Calculated properties

- (100)-oriented monoclinic Ni3GeS4 surface in C2, top layer S, then S and 2 Ni, from the bulk band edges: HSE06 electron affinity 5.02 eV